DFT results

| Compound | Space group | Theory | Result |
|---|---|---|---|
| TiCuAuGa | F-43m, No. 216 | r²SCAN | first-neighbor distance r(Cu–Au) 2.69 Å; first-neighbor distance r(Ti–Au) 2.69 Å; first-neighbor distance r(Ti–Ga) 2.69 Å |
| Lu2ZnO4 | Fd-3m, No. 227 | r²SCAN | first-neighbor distance r(Zn–O) 2.06 Å; first-neighbor distance r(Lu–O) 2.22 Å |